Computed values

r2SCAN, for the best-conducting or the mean polarisation gives K9Ca3Rh4Si4 in P4/nmm an energy of the lowest-lying plasmon mode for the most conducting or the mean polarization of 4.61 eV.

PBEsol, for the best-conducting or the mean polarisation predicts that Ca4Pt3 in P4/mmm (wavelength: 633, thickness: 10) has an energy of the lowest-lying plasmon mode for the most conducting or the mean polarization of 10.06 eV.

r2SCAN, for the best-conducting or the mean polarisation predicts that ScMg6AlB4 in P-6m2 has an energy of the lowest-lying plasmon mode for the most conducting or the mean polarization of 6.81 eV.

PBEsol, for the best-conducting or the mean polarisation gives Li2MgCd2Ga in Pmma (wavelength: 250, thickness: 10) an energy of the lowest-lying plasmon mode for the most conducting or the mean polarization of 10.10 eV.

r2SCAN, for the best-conducting or the mean polarisation predicts that SrNiSi3 in I4mm (remark: above a zero of ε1 at 2.03 eV that is too damped to count) has an energy of the lowest-lying plasmon mode for the most conducting or the mean polarization of 15.67 eV.

r2SCAN, for the best-conducting or the mean polarisation gives NiS2 in P-4m2 an energy of the lowest-lying plasmon mode for the most conducting or the mean polarization of 4.44 eV.

r2SCAN+rVV10, for the best-conducting or the mean polarisation predicts that BaZnSb2 in P4/nmm (remark: above a zero of ε1 at 1.64 eV that is too damped to count) has an energy of the lowest-lying plasmon mode for the most conducting or the mean polarization of 11.97 eV.

r2SCAN+rVV10, for the best-conducting or the mean polarisation predicts that Na2TaWO6 in P4/mmm has an energy of the lowest-lying plasmon mode for the most conducting or the mean polarization of 1.81 eV.

r2SCAN, for the best-conducting or the mean polarisation gives Li2Sr3Hf8N12 in R-3m (wavelength: 633, thickness: 10) an energy of the lowest-lying plasmon mode for the most conducting or the mean polarization of 1.93 eV.

r2SCAN, for the best-conducting or the mean polarisation predicts that LiMg2In2 in Immm has an energy of the lowest-lying plasmon mode for the most conducting or the mean polarization of 11.48 eV.

r2SCAN, for the best-conducting or the mean polarisation predicts that ordered Ba0.5Sr0.5 in Pm-3m (wavelength: 633, thickness: 10) (remark: above a zero of ε1 at 3.79 eV that is too damped to count) has an energy of the lowest-lying plasmon mode for the most conducting or the mean polarization of 5.71 eV.

r2SCAN, for the best-conducting or the mean polarisation predicts that Li2ZnIn2 in P4/m has an energy of the lowest-lying plasmon mode for the most conducting or the mean polarization of 11.70 eV.

r2SCAN, for the best-conducting or the mean polarisation predicts that 2H-TaS2 has an energy of the lowest-lying plasmon mode for the most conducting or the mean polarization of 1.16 eV.

r2SCAN+rVV10, for the best-conducting or the mean polarisation predicts that C49 HfSi2 in Cmcm (remark: above a zero of ε1 at 0.91 eV that is too damped to count) has an energy of the lowest-lying plasmon mode for the most conducting or the mean polarization of 19.09 eV.

r2SCAN, for the best-conducting or the mean polarisation gives BaBi2 in Fd-3m an energy of the lowest-lying plasmon mode for the most conducting or the mean polarization of 10.25 eV.

r2SCAN, for the best-conducting or the mean polarisation gives Nb3S4 in P63/m (remark: above a zero of ε1 at 0.85 eV that is too damped to count) an energy of the lowest-lying plasmon mode for the most conducting or the mean polarization of 21.92 eV.

r2SCAN, for the best-conducting or the mean polarisation predicts that LiCu3S8 in C2/m has an energy of the lowest-lying plasmon mode for the most conducting or the mean polarization of 2.16 eV.

r2SCAN, for the best-conducting or the mean polarisation gives MgPd2Sn in P4/mmm (remark: above a zero of ε1 at 2.40 eV that is too damped to count) an energy of the lowest-lying plasmon mode for the most conducting or the mean polarization of 11.32 eV.

r2SCAN, for the best-conducting or the mean polarisation predicts that Y2MgGa2 in P4/mbm has an energy of the lowest-lying plasmon mode for the most conducting or the mean polarization of 13.33 eV.

PBEsol, for the best-conducting or the mean polarisation predicts that Ca2Pd in Pnma (wavelength: 633, thickness: 10) has an energy of the lowest-lying plasmon mode for the most conducting or the mean polarization of 9.05 eV.

r2SCAN+rVV10, for the best-conducting or the mean polarisation gives LiAcSb2S in P4/nmm an energy of the lowest-lying plasmon mode for the most conducting or the mean polarization of 12.91 eV.

r2SCAN, for the best-conducting or the mean polarisation predicts that CaMg2Ag in Cmcm has an energy of the lowest-lying plasmon mode for the most conducting or the mean polarization of 9.10 eV.

r2SCAN+rVV10, for the best-conducting or the mean polarisation predicts that Zr4NCl6 in P-3m1 (remark: above a zero of ε1 at 1.17 eV that is too damped to count) has an energy of the lowest-lying plasmon mode for the most conducting or the mean polarization of 11.03 eV.

r2SCAN, for the best-conducting or the mean polarisation predicts that CaIn6Sn in Fm-3m has an energy of the lowest-lying plasmon mode for the most conducting or the mean polarization of 11.59 eV.

PBEsol, for the best-conducting or the mean polarisation gives RhGaGe in F-43m (wavelength: 800, thickness: 10) an energy of the lowest-lying plasmon mode for the most conducting or the mean polarization of 18.21 eV.

PBE, for the best-conducting or the mean polarisation predicts that Li2BC in R3m (wavelength: 633, thickness: 10) has an energy of the lowest-lying plasmon mode for the most conducting or the mean polarization of 2.42 eV and a threshold energy for interband transitions to give ε″ = 1 (most conductive or averaged polarisation) of 2.76 eV.

r2SCAN, for the best-conducting or the mean polarisation predicts that SnSb2Te in R-3m has an energy of the lowest-lying plasmon mode for the most conducting or the mean polarization of 15.61 eV.

r2SCAN, for the best-conducting or the mean polarisation predicts that BaPtAl2 in Cmcm has an energy of the lowest-lying plasmon mode for the most conducting or the mean polarization of 11.75 eV.

r2SCAN, for the best-conducting or the mean polarisation gives ScNiGe in Pnma an energy of the lowest-lying plasmon mode for the most conducting or the mean polarization of 16.87 eV.

r2SCAN+rVV10, for the best-conducting or the mean polarisation predicts that KMgHg2P in P4/nmm has an energy of the lowest-lying plasmon mode for the most conducting or the mean polarization of 10.51 eV.

r2SCAN+rVV10, for the best-conducting or the mean polarisation gives BaPtP in P213 (remark: above a zero of ε1 at 0.25 eV that is too damped to count) an energy of the lowest-lying plasmon mode for the most conducting or the mean polarization of 12.47 eV.

r2SCAN+rVV10, for the best-conducting or the mean polarisation predicts that InSn5Ta2S4 in P-6m2 (remark: above a zero of ε1 at 1.19 eV that is too damped to count) has an energy of the lowest-lying plasmon mode for the most conducting or the mean polarization of 4.95 eV.